First-principles data

Q: What does PBEsol give for CaIrO3-type ferric oxide (-0.8% biaxial strain in the (001) plane) (remark: doubtful)?
A: The strain energy is 1.554 meV atom⁻¹ and the mean in-plane normal stress in the tension-positive convention is -3.607 GPa.

Task: estimate the PET-OMat-S (machine-learned potential) result for VTl2F4 [I4/mmm] (-3% biaxial strain in the (110) plane).
Answer: strain energy 6.579 meV atom⁻¹ and mean in-plane normal stress in the tension-positive convention -2.035 GPa

Task: estimate the PBEsol result for Pt7Pb [Fm-3m] (+1% biaxial strain in the (110) plane).
Answer: strain energy 2.509 meV atom⁻¹ and mean in-plane normal stress in the tension-positive convention 2.731 GPa

Q: What does r²SCAN give for WRu2Ni3Al4 [P4mm] (+2% uniaxial strain along [110]) (remark: doubtful)?
A: The strain energy is 3.803 meV atom⁻¹.

Task: estimate the MACE-MPA-0+D3(BJ) (machine-learned potential) result for Sb2Se2Te [R-3m, No. 166] (-1% uniaxial strain along [11-20]).
Answer: strain energy 0.336 meV atom⁻¹ and tension-positive uniaxial stress -0.388 GPa

Task: estimate the MACE-MPA-0 (machine-learned potential) result for Ga3Al5P7As [R3m, No. 160] (+0.75% biaxial strain in the (0001) plane).
Answer: strain energy 1.358 meV atom⁻¹ and mean in-plane normal stress in the tension-positive convention 1.363 GPa

Q: What does EAM (force field) give for W5Mo intermetallic [C2/m, No. 12] (+1.2% biaxial strain in the (100) plane)?
A: The strain energy is 7.738 meV atom⁻¹ and the mean in-plane normal stress in the tension-positive convention is 6.431 GPa.

Q: What does MACE-MPA-0 (machine-learned potential) give for Mn5Ga intermetallic [Cmmm, No. 65] (-0.5% biaxial strain in the (001) plane) (remark: doubtful: it relaxed to a cell whose proportions differ from the given one's by over 8%)?
A: The strain energy is 0.502 meV atom⁻¹ and the mean in-plane normal stress in the tension-positive convention is -1.365 GPa.

Task: estimate the SevenNet-l3i5+D3(BJ) (machine-learned potential) result for magnesium germanium arsenide [I-42d, No. 122] (+2.4% biaxial strain in the (100) plane, other dimensions held).
Answer: strain energy 10.82 meV atom⁻¹ and mean in-plane normal stress in the tension-positive convention 2.802 GPa

Q: What does r²SCAN give for the strontium scandium tantalum oxide Sr2ScTaO6 [P4/mmm, No. 123] (+1.5% uniaxial strain along [001], other dimensions held)?
A: The strain energy is 2.482 meV atom⁻¹ and the tension-positive uniaxial stress is 4.282 GPa.

Task: estimate the PBEsol result for the zirconium cobalt nickel germanide ZrCo5NiGe6 [Cmm2, No. 35] (+2% biaxial strain in the (010) plane, other dimensions held) (remark: doubtful: two programs disagree under PBEsol).
Answer: strain energy 14.38 meV atom⁻¹

Task: estimate the PBEsol result for Ir2Rh4Al3Ga3 intermetallic [Pmmm, No. 47] (+2.4% uniaxial strain along [100]).
Answer: strain energy 2.978 meV atom⁻¹ and tension-positive uniaxial stress 2.330 GPa

Task: estimate the r²SCAN+D3(BJ) result for ZrTiTe4 [P2/m] (+2.4% biaxial strain in the (100) plane, other dimensions held).
Answer: strain energy 10.06 meV atom⁻¹ and mean in-plane normal stress in the tension-positive convention 2.280 GPa

Q: What does GFN1-xTB (tight binding) give for InGa4P4Sb [Imm2] (+1% biaxial strain in the (001) plane)?
A: The strain energy is 1.401 meV atom⁻¹ and the mean in-plane normal stress in the tension-positive convention is 0.928 GPa.

Q: What does MACE-MPA-0 (machine-learned potential) give for K2BaMnV2O8 [P-3m1, No. 164] (-1% biaxial strain in the (11-20) plane)?
A: The strain energy is 1.105 meV atom⁻¹ and the mean in-plane normal stress in the tension-positive convention is -1.160 GPa.

Task: estimate the EAM (force field) result for Ti5Cu6Al intermetallic [Immm, No. 71] (-0.8% biaxial strain in the (010) plane) (remark: doubtful: it relaxed to a cell whose proportions differ from the given one's by over 8%).
Answer: strain energy 0.066 meV atom⁻¹ and mean in-plane normal stress in the tension-positive convention -0.091 GPa

Task: estimate the r²SCAN result for the vanadium tungsten oxide VW3O8 [Immm, No. 71] (-3.6% uniaxial strain along [001]) (remark: doubtful).
Answer: strain energy 25.17 meV atom⁻¹

Q: What does r²SCAN give for HfAu5Zn4 [P4/mmm] (+1% biaxial strain in the (001) plane) (remark: doubtful)?
A: The strain energy is 1.117 meV atom⁻¹.

Q: What does PET-OMat-S (machine-learned potential) give for chalcopyrite copper aluminum ditelluride (+1.6% uniaxial strain along [100], other dimensions held)?
A: The strain energy is 1.461 meV atom⁻¹ and the tension-positive uniaxial stress is 1.051 GPa.

Q: What does PET-MAD-S 1.6 (machine-learned potential) give for Y2ZrIr3 intermetallic [P4/mmm, No. 123] (+2% biaxial strain in the (001) plane)?
A: The strain energy is 6.175 meV atom⁻¹ and the mean in-plane normal stress in the tension-positive convention is 2.277 GPa.

Q: What does OFR2 give for L12 PdCu3 [Pm-3m, No. 221] (+1.5% uniaxial strain along [110])?
A: The strain energy is 1.415 meV atom⁻¹ and the tension-positive uniaxial stress is 2.162 GPa.

Task: estimate the r²SCAN+D3(BJ) result for magnesium indium sulfide [P6_3mc, No. 186] (-1% uniaxial strain along [1-100]).
Answer: strain energy 0.431 meV atom⁻¹ and tension-positive uniaxial stress -0.611 GPa

Task: estimate the PBEsol result for the barium strontium titanium oxide BaSr2Ti3O9 [P4/mmm, No. 123] (+0.5% biaxial strain in the (100) plane).
Answer: strain energy 0.551 meV atom⁻¹ and mean in-plane normal stress in the tension-positive convention 1.827 GPa

Q: What does rev-vdW-DF2 give for In4Ga2Te3Se3 [P3m1, No. 156] (+1.2% biaxial strain in the (0001) plane)?
A: The strain energy is 1.690 meV atom⁻¹ and the mean in-plane normal stress in the tension-positive convention is 0.803 GPa.

Q: What does MACE-MPA-0 (machine-learned potential) give for La2Fe17 intermetallic [R-3m, No. 166] (+1% biaxial strain in the (0001) plane)?
A: The strain energy is 1.780 meV atom⁻¹ and the mean in-plane normal stress in the tension-positive convention is 1.983 GPa.

Q: What does PET-OMAD-S (machine-learned potential) give for famatinite-type Cu3SbSe4 (-2.25% biaxial strain in the (110) plane, other dimensions held)?
A: The strain energy is 10.69 meV atom⁻¹ and the mean in-plane normal stress in the tension-positive convention is -3.622 GPa.

Task: estimate the OFR2 result for In6P3AsSb2 [P3m1] (+2% uniaxial strain along [0001]).
Answer: strain energy 3.787 meV atom⁻¹ and tension-positive uniaxial stress 1.730 GPa

Task: estimate the PBEsol result for indium vanadate-III (+2% biaxial strain in the (001) plane).
Answer: strain energy 5.820 meV atom⁻¹ and mean in-plane normal stress in the tension-positive convention 3.421 GPa

Task: estimate the PET-OMAD-S+D3(BJ) (machine-learned potential) result for K3BiAs6Se12 [P-3] (+1% uniaxial strain along [1-100]).
Answer: strain energy 0.311 meV atom⁻¹ and tension-positive uniaxial stress 0.421 GPa

Q: What does SevenNet-l3i5 (machine-learned potential) give for the cobalt nickel nitride Co4Ni4N [I4/mmm, No. 139] (+1.2% uniaxial strain along [001])?
A: The strain energy is 1.230 meV atom⁻¹ and the tension-positive uniaxial stress is 3.231 GPa.

Q: What does PET-OMat-S (machine-learned potential) give for VMnIrRh intermetallic [Pmmm, No. 47] (+4.5% biaxial strain in the (001) plane, other dimensions held)?
A: The strain energy is 76.48 meV atom⁻¹ and the mean in-plane normal stress in the tension-positive convention is 19.15 GPa.

Q: What does MACE-MPA-0 (machine-learned potential) give for the barium copper gold arsenide Ba2CuAuAs2 [C2/m, No. 12] (+1.5% shear strain between [010] and [100])?
A: The strain energy is 0.577 meV atom⁻¹ and the shear stress is 0.457 GPa.